First-principles data

a-InGaZnO$_4$ obtained at a quenching rate of 3 K ps⁻¹, O atom (bonded to 2 Ga and 1 Zn; 2.71 Å from the defect) at interstitial H (charge -1; as H on metal; nearest metals Ga at 1.6 Å, In at 2.1 Å, Zn at 2.6 Å, Zn at 3.2 Å and Zn at 3.3 Å)
functional: LAK on r²SCAN geometries
remark: such values missed their lab check; a learned potential made the glass; usually not the lowest form at this charge; includes a lasting rearrangement of the glass
¹⁷O QCC (C_Q): 4.71 MHz